Computed values

crystal & space group & system & functional & remark & result \\
\hline
alpha-quartz SiO2 & P3221 & complex formed by interstitial fluorine and a substitutional nitrogen impurity at the oxygen site, charge -1, spin 1/2, about C1 symmetry, nucleus: O with 2 Si at 1.61 Å, 3.35 Å from the atom with the most spin & r2SCAN on HSE06 geometries & - & quadrupole coupling eQVzz/h of ¹⁷O -5.34 MHz; net spin on the atom (in its Voronoi cell) 0.006 electrons \\
monoclinic ZrO2 & - & complex formed by interstitial hydrogen and a substitutional nitrogen impurity at the oxygen site, charge -1, spin 1/2, on the O site with 3 Zr at a mean 2.09 Å, about C1 symmetry, nucleus: O with 4 Zr at 2.14 to 2.28 Å, 2.21 Å from the atom with the most spin & r2SCAN on HSE06 geometries & this charge is never the stable one & quadrupole coupling eQVzz/h of ¹⁷O -0.38 MHz; net spin on the atom (in its Voronoi cell) 0.059 electrons \\
rock-salt MgO & - & vacancy on the magnesium sublattice, charge +1, spin 3/2, about C2v symmetry, nucleus: O with 5 Mg at 2.01 to 2.05 Å, 3.07 Å from the atom with the most spin & r2SCAN on HSE06 geometries & HSE06, which gave the structure, may spread the hole too far; the sign means little, as η is near 1 & quadrupole coupling eQVzz/h of ¹⁷O -0.94 MHz \\
α-Al2O3 & R-3c & complex formed by an oxygen interstitial and a substitutional carbon impurity at the aluminum site, charge +2, spin 1/2, about C1 symmetry, nucleus: O with 3 Al at 1.86 to 1.93 Å and 1 O at 2.08 Å, with the most spin & r2SCAN on HSE06 geometries & - & quadrupole coupling eQVzz/h of ¹⁷O -10.8 MHz; net spin on the atom (in its Voronoi cell) 0.699 electrons \\
monoclinic InGaZnO4 & P2/m & substitutional silver impurity at the gallium site, Ga and Zn ordered in rows, charge +1, spin 1/2, about Cs symmetry, nucleus: O with 1 Ga at 1.86 Å, 1 Ag at 2.00 Å and 1 Zn at 2.02 Å, 3.48 Å from the atom with the most spin, mean of 2 alike & DD-PBE0 on HSE06 geometries & the sign means little, as η is near 1 & quadrupole coupling eQVzz/h of ¹⁷O 6.92 MHz \\
cubic Y2O3 & - & vacancy on the yttrium sublattice, charge +1, spin 1, on the Y site with 6 O at a mean 2.28 Å, about C1 symmetry, nucleus: O with 3 Y at 2.15 to 2.23 Å, 3.14 Å from the atom with the most spin & HSE06 & the state is in doubt; the sign means little, as η is near 1 & quadrupole coupling eQVzz/h of ¹⁷O 1.02 MHz; field-gradient asymmetry η 0.93 \\
monoclinic HfO2 & P21/c & Cr on Hf's site, charge -2, spin 2, about C1 symmetry, nucleus: O with 3 Hf at 2.06 to 2.15 Å, 2.71 Å from the atom with the most spin & HSE06 & the sign means little, as η is near 1 & quadrupole coupling eQVzz/h of ¹⁷O -0.63 MHz; field-gradient asymmetry η 0.93 \\
HfZrO4 & Pc & Ti on Hf's site, polar orthorhombic phase, Hf and Zr in alternate (001) planes, charge -1, spin 1/2, about C1 symmetry, nucleus: O with 1 Hf at 2.01 Å, 1 Zr at 2.11 Å and 1 Ti at 2.13 Å, 2.13 Å from the atom with the most spin & r2SCAN on HSE06 geometries & - & quadrupole coupling eQVzz/h of ¹⁷O 1.61 MHz; net spin on the atom (in its Voronoi cell) 0.014 electrons \\